At the PBEsol level, the band of the bend of OH bonded to Si (mixed with the Si-O stretch of OH bonded to Si; motion of the slab's own bonds; the lower in wavenumber of 2 such; 5 modes per cell) at the reacting site before the step O-H* + HfCl4 → O-HfCl3* + HCl on a-SiO$_2$ with 4.1 surface OH sites per nm² (in-plane cell area of 1.5 nm²) (remark: not checked against measurements; one small patch, and a learned potential made the glass) shows an I$_{IR}$ per cell (E ⊥ surface) of 160 km/mol.